First-principles data

Crystal & Space group & Method & Result \\
\hline
Ca6Pt5Ag & Cmmm & r2SCAN & stiffness matrix element C44 34.6 GPa; stiffness matrix element C55 35.2 GPa; stiffness matrix element C66 25.6 GPa \\
Ag2AsTeS4 & P1, no. 1 & r²SCAN+rVV10 & stiffness matrix element C45 1.9 GPa; stiffness matrix element C46 -3.8 GPa; stiffness matrix element C56 1.2 GPa \\
NiTi3S6 & R-3 & r2SCAN & stiffness matrix element C15 -8.6 GPa \\
CuTc2O8 & P-1, no. 2 & r²SCAN+rVV10 & stiffness matrix element C11 110 GPa; stiffness matrix element C12 22.4 GPa; stiffness matrix element C13 9.3 GPa; stiffness matrix element C22 42.8 GPa; stiffness matrix element C23 16.3 GPa; stiffness matrix element C33 23.8 GPa \\
BaIrInSn & R3m, no. 160 & r2SCAN & stiffness matrix element C11 117 GPa; stiffness matrix element C12 62.2 GPa; stiffness matrix element C13 41.7 GPa; stiffness matrix element C33 66.3 GPa; stiffness matrix element C44 27.3 GPa; stiffness matrix element C14 -3.8 GPa \\
MgIn4SnS8 & R3m, no. 160 & r2SCAN & stiffness matrix element C11 103 GPa; stiffness matrix element C12 53.7 GPa; stiffness matrix element C13 48.0 GPa; stiffness matrix element C33 91.8 GPa; stiffness matrix element C44 15.8 GPa; stiffness matrix element C14 9.2 GPa \\
cuspidine-type Nd4Al2O9 & - & r2SCAN & stiffness matrix element C11 212 GPa; stiffness matrix element C12 91.1 GPa; stiffness matrix element C13 88.6 GPa; stiffness matrix element C22 226 GPa; stiffness matrix element C23 90.7 GPa; stiffness matrix element C33 182 GPa \\
Ca3ScZn4 & P4/mmm & r2SCAN & stiffness matrix element C11 70.5 GPa; stiffness matrix element C12 34.6 GPa; stiffness matrix element C13 28.7 GPa; stiffness matrix element C33 77.6 GPa; stiffness matrix element C44 39.0 GPa; stiffness matrix element C66 44.2 GPa \\
NiBi (nickel bismuthide) & Cmcm, no. 63 & r2SCAN & stiffness matrix element C44 50.4 GPa; stiffness matrix element C55 37.4 GPa; stiffness matrix element C66 35.0 GPa \\
Ca3Cu3Zn & C2/m, no. 12 & r2SCAN & stiffness matrix element C11 63.5 GPa; stiffness matrix element C12 40.2 GPa; stiffness matrix element C13 32.7 GPa; stiffness matrix element C22 68.9 GPa; stiffness matrix element C23 34.3 GPa; stiffness matrix element C33 71.8 GPa \\
VP2O7 & Fdd2 & r²SCAN+U & stiffness matrix element C11 145 GPa; stiffness matrix element C12 41.9 GPa; stiffness matrix element C13 7.9 GPa; stiffness matrix element C22 160 GPa; stiffness matrix element C23 21.5 GPa; stiffness matrix element C33 59.5 GPa \\
α-vanadium oxysulfate & - & r²SCAN+U+rVV10 & stiffness matrix element C11 266 GPa; stiffness matrix element C12 -4.7 GPa; stiffness matrix element C13 9.1 GPa; stiffness matrix element C33 77.3 GPa; stiffness matrix element C44 37.9 GPa; stiffness matrix element C66 50.6 GPa \\
Mg3PdZn2 & Cmmm, no. 65 & r2SCAN & stiffness matrix element C11 137 GPa; stiffness matrix element C12 10.3 GPa; stiffness matrix element C13 65.0 GPa; stiffness matrix element C22 138 GPa; stiffness matrix element C23 61.7 GPa; stiffness matrix element C33 92.5 GPa \\
ScTaIr6 & P4/mmm & r2SCAN & stiffness matrix element C11 457 GPa; stiffness matrix element C12 227 GPa; stiffness matrix element C13 223 GPa; stiffness matrix element C33 450 GPa; stiffness matrix element C44 223 GPa; stiffness matrix element C66 231 GPa \\
Ba2Ca2BiSbN & I4mm, no. 107 & r²SCAN+rVV10 & stiffness matrix element C11 78.1 GPa; stiffness matrix element C12 30.5 GPa; stiffness matrix element C13 22.5 GPa; stiffness matrix element C33 66.3 GPa; stiffness matrix element C44 13.9 GPa; stiffness matrix element C66 42.6 GPa \\
CsTi5Te8 & C2/m, no. 12 & r²SCAN+rVV10 & stiffness matrix element C11 74.0 GPa; stiffness matrix element C12 29.6 GPa; stiffness matrix element C13 28.3 GPa; stiffness matrix element C22 78.7 GPa; stiffness matrix element C23 19.5 GPa; stiffness matrix element C33 73.3 GPa \\